Simulation summary

Within rev-vdW-DF2 on r2SCAN+rVV10 geometries, one N2 molecule in methylated silica glass (SiCOH) with three Si atoms for every two methyl groups (simulation cell Si₂₇C₁₈O₄₅H₅₄) (at the limiting aperture of a single model cell, centered 1.83 Å from the closest atom of the undeformed glass, with a nearest contact of 2.52 Å from diffusant N to network H) (remark: not checked against measurements; the glass is a bond-switching model; one of the path's saddles is unconfirmed, so the barrier may be too low; the top is approximate, as no saddle converged) is found to have a barrier to permeation (highest point of the easiest path through the glass, relative to the free gas) of 0.33 eV and a barrier to diffusion (highest point of the easiest path through the glass, relative to the lowest site) of 0.56 eV. Within LAK, ZrNiSb (space group Pnma) (DFT-r2SCAN optimised structure, b0 < a0 < c0) is found to have a product ρλ of resistivity and mean free path (constant mean free path, along a) of 15.2 ×10⁻¹⁶ Ω m², a product ρλ of resistivity and mean free path (constant mean free path, along b) of 24.2 ×10⁻¹⁶ Ω m², a product ρλ of resistivity and mean free path (constant mean free path, along c) of 29.6 ×10⁻¹⁶ Ω m² and a product ρλ of resistivity and mean free path (constant mean free path, from the conductivity's mean over directions) of 21.3 ×10⁻¹⁶ Ω m². The Cu_Ti defect in anatase titanium(IV) oxide (space group I4₁/amd) (charge -2, spin 1/2, about C2v symmetry, nucleus: Cu with 6 O at 1.95 to 2.32 Å, part of the defect and with the most spin) was studied in DD-PBE0 on HSE06 geometries (remark: not checked against measurements), where its quadrupole coupling eQVzz/h of ⁶³Cu equals 116 MHz. Within r2SCAN+rVV10+SOC, Sn substitutional at the S site of freestanding single-layer 2H-MoS₂ (remark: such values missed their lab check) is found to have a transition level above valence band (0/-1) of 1.30 eV, a transition level below conduction band (0/-1) of 0.43 eV, a transition level relative to the vacuum level (0/-1) of -4.82 eV, a transition level above valence band (-1/-2) of 2.24 eV, a transition level below conduction band (-1/-2) of -0.51 eV and a transition level relative to the vacuum level (-1/-2) of -3.88 eV. an isolated pair of neutral Sr and Cs atoms (lowest electronic state found, classical scattering by the repulsive part of the potential, by centre-of-mass energy) was studied in scalar-relativistic MP2 (remark: not checked against measurements; less sure, as one determinant describes the pair poorly), where its momentum-transfer cross section (at 3000 eV) equals 1.01 Å². Within r2SCAN with HSE06 band edges + a polaron self-interaction correction, the Y_Hf defect in ferroelectric orthorhombic hafnium(IV) oxide (remark: a charge may not be stable; such peaks were too low in GaN; this method missed its lab check on levels) is found to have an emission peak if radiative (electron capture at charge 0) of 4.17 eV. An O atom (bonded to 2 Ga and 1 Zn; 2.45 Å from the defect) at an O vacancy (charge 0; the missing O was bonded to 3 Ga; nearest metals Ga at 1.4 Å, Ga at 1.6 Å, Ga at 2.1 Å, Ga at 2.8 Å and Ga at 3.4 Å) in non-crystalline In–Ga–Zn oxide with [In]:[Ga]:[Zn] = 1:4:1 was studied in r2SCAN (remark: not checked against measurements; a learned potential made the glass; with the core hole its sign may differ), where its initial-state O 1s binding-energy shift (relative to its element's mean in the defect-free film) equals -0.54 eV and its initial-state O 1s binding-energy shift (relative to the same atom without the defect) equals 0.13 eV. Within ωB97M-V//ωB97X-D3(BJ), electron ionization of gaseous SiCl₃(NH₂) with neutral loss of SiCl₃ to leave NH₂⁺ and 2 free electrons (remark: not checked against measurements) is found to have a thermochemical threshold energy at 0 K of 15.85 eV.